crystal	space group	theory	permittivity at 633 nm (ε1)	permittivity at 633 nm (ε2)
Ag2Ga2Al3	P-1	r²SCAN	-28	25